1. AgHg2GaSCl3 (P-1): HSEsol magnetic moment 0.00 μ_B/atom